formula & space group & case & theory & remark & result & measured \\
\hline
hexagonal TiRh$_{3}$ & P6$_{3}$/mmc & - & r2SCAN & - & density ρ 10.59 g/cm³; avg. NN distance r$_{NN}$ 2.678 Å; length of lattice vector a 5.459 Å; c 4.334 Å; mean bond length between the Ti site and its 12 nearest neighbours 2.706 Å & TiRh3 (Pm-3m): density 10.51 g/cm³ \\
tetragonal ScTaN$_{2}$O & P4mm & - & HSE06 & - & density ρ 6.342 g/cm³; avg. NN distance r$_{NN}$ 1.962 Å; length of lattice vector a 3.817 Å; c 4.850 Å; mean bond length between the Sc site and its 4 nearest neighbours 2.117 Å & - \\
hexagonal HfTa$_{6}$P$_{4}$ & P$\bar{6}$m2 & - & r2SCAN & - & density ρ 13.00 g/cm³; avg. NN distance r$_{NN}$ 2.558 Å; length of lattice vector a 7.806 Å; c 3.360 Å; average distance from the Ta site to its first coordination shell 2.737 Å & - \\
hexagonal Ca$_{4}$PdCuZn$_{2}$ & P$\bar{6}$m2 & - & rVV10 & - & density ρ 3.415 g/cm³; avg. NN distance r$_{NN}$ 2.823 Å; length of lattice vector a 4.382 Å; c 13.48 Å; mean bond length between the Ca site and its 6 nearest neighbours 3.116 Å & - \\
YCuZnIn2 & I4mm & - & r2SCAN & - & density ρ 7.227 g/cm³; avg. NN distance r$_{NN}$ 2.624 Å; length of lattice vector a 4.268 Å; c 11.29 Å; mean bond length between the In site and its 8 nearest neighbours 2.864 Å & - \\
orthorhombic CrMn$_{2}$Ir$_{3}$ & Amm2 & - & r2SCAN & doubtful: a missing or small moment may come from starting with too little spin, or none & density ρ 16.28 g/cm³; avg. NN distance r$_{NN}$ 2.557 Å; length of lattice vector a 4.135 Å; b 2.657 Å; c 13.72 Å; mean bond length between the Mn site and its 12 nearest neighbours 2.605 Å & - \\
Sr4ZnO5 & I4 & - & HSE06 & - & density ρ 5.168 g/cm³; avg. NN distance r$_{NN}$ 2.323 Å; length of lattice vector a 7.848 Å; c 5.173 Å; mean bond length between the Sr site and its 6 nearest neighbours 2.551 Å & - \\
trigonal ZnIrBr$_{6}$ & P3 & - & r2SCAN & - & density ρ 5.661 g/cm³; avg. NN distance r$_{NN}$ 2.455 Å; length of lattice vector a 6.472 Å; c 17.88 Å & - \\
tetragonal W$_{3}$CoNi$_{4}$ & P4/mmm & - & PBEsol & - & density ρ 14.17 g/cm³; avg. NN distance r$_{NN}$ 2.555 Å; length of lattice vector a 2.619 Å; c 14.44 Å; mean bond length between the W site and its 12 nearest neighbours 2.629 Å & - \\
monoclinic Mg$_{2}$AgGaTe$_{3}$Se & Cc & - & HSE06 & - & density ρ 4.669 g/cm³; avg. NN distance r$_{NN}$ 2.588 Å; length of lattice vector a 12.56 Å; b 8.851 Å; c 8.800 Å; cell angle beta (conventional cell) 90.45 deg & - \\
orthorhombic CuInTe$_{2}$ & Pmn2$_{1}$ & - & r2SCAN & - & density ρ 5.905 g/cm³; avg. NN distance r$_{NN}$ 2.635 Å; length of lattice vector a 4.428 Å; b 8.872 Å; c 6.206 Å; shortest Cu–X distance (X any atom) 2.575 Å & CuInTe2 (chalcopyrite, I-42d): density 6.1 g/cm³ \\
orthorhombic PdNi$_{3}$ & Imm2 & spins antiparallel between neighbouring (100) planes & PBEsol & - & density ρ 10.17 g/cm³; avg. NN distance r$_{NN}$ 2.473 Å & - \\
rhombohedral Rb$_{2}$K$_{2}$ZnP$_{2}$ & R$\bar{3}$m & - & PBEsol & - & density ρ 2.538 g/cm³; avg. NN distance r$_{NN}$ 2.833 Å; length of lattice vector a 5.752 Å; c 25.78 Å; mean bond length between the Zn site and its 2 nearest neighbours 2.201 Å & - \\
rhombohedral Sc$_{3}$AlO$_{6}$ & R3 & - & r2SCAN & - & density ρ 3.945 g/cm³; avg. NN distance r$_{NN}$ 1.974 Å; length of lattice vector a 5.208 Å; c 13.86 Å; mean bond length between the Al site and its 6 nearest neighbours 1.944 Å & - \\
trigonal CoCu$_{3}$Al$_{6}$ & P3m1 & - & r2SCAN & - & density ρ 4.826 g/cm³; avg. NN distance r$_{NN}$ 2.419 Å; length of lattice vector a 4.079 Å; c 9.826 Å; mean bond length between the Co site and its 11 nearest neighbours 2.534 Å & - \\
PtCu & C2 & - & PBEsol & - & density ρ 16.05 g/cm³; avg. NN distance r$_{NN}$ 2.621 Å; length of lattice vector a 9.273 Å; b 5.354 Å; c 4.575 Å; cell angle beta (conventional cell) 109.6 deg & PtCu (hongshiite, R-3m): density 15.75 g/cm³ \\
tetragonal Au$_{4}$Ge & I4/m & - & r2SCAN & - & density ρ 16.20 g/cm³; avg. NN distance r$_{NN}$ 2.852 Å; length of lattice vector a 6.479 Å; c 4.203 Å; mean bond length between the Ge site and its 12 nearest neighbours 2.920 Å & - \\
tetragonal Pd$_4$CeCa$_3$ & #123 & - & PBEsol & - & density ρ 6.696 g/cm³; avg. NN distance r$_{NN}$ 2.988 Å; length of lattice vector a 3.484 Å; c 14.02 Å; mean bond length between the Ce site and its 8 nearest neighbours 2.963 Å & - \\
triclinic WSBr$_{2}$I$_{2}$ & P1 & - & rev-vdW-DF2 & - & density ρ 5.143 g/cm³; avg. NN distance r$_{NN}$ 2.421 Å; length of lattice vector a 6.732 Å; b 6.821 Å; c 9.753 Å; mean bond length between the S site and its 2 nearest neighbours 2.659 Å & - \\
orthorhombic Ag$_{2}$CdTiSSe$_{3}$ & Amm2 & - & r2SCAN & - & density ρ 5.182 g/cm³; avg. NN distance r$_{NN}$ 2.444 Å; length of lattice vector a 8.286 Å; b 8.115 Å; c 12.29 Å; mean bond length between the Ti site and its 4 nearest neighbours 2.407 Å & - \\
monoclinic Bi$_{4}$Se$_{3}$ & C2/m & - & PBEsol & - & density ρ 8.427 g/cm³; avg. NN distance r$_{NN}$ 2.941 Å; length of lattice vector a 7.228 Å; b 4.183 Å; c 14.19 Å; cell angle beta (conventional cell) 99.70 deg & - \\
monoclinic Sc$_{3}$Ti$_{3}$P$_{2}$As$_{3}$Sb & Cm & - & PBEsol & - & density ρ 5.202 g/cm³; avg. NN distance r$_{NN}$ 2.530 Å; length of lattice vector a 16.16 Å; b 3.678 Å; c 7.557 Å; cell angle beta (conventional cell) 102.5 deg & - \\
tetragonal CuAgGaBO$_{4}$ & I$\bar{4}$ & - & r2SCAN & - & density ρ 6.273 g/cm³; avg. NN distance r$_{NN}$ 1.725 Å; length of lattice vector a 4.776 Å; c 7.333 Å; mean bond length between the Cu site and its 4 nearest neighbours 2.145 Å & - \\
tetragonal Bi$_2$SnMg & #123 & - & r2SCAN & - & density ρ 8.239 g/cm³; avg. NN distance r$_{NN}$ 3.234 Å; length of lattice vector a 4.098 Å; c 6.734 Å; mean bond length between the Mg site and its 10 nearest neighbours 3.309 Å & - \\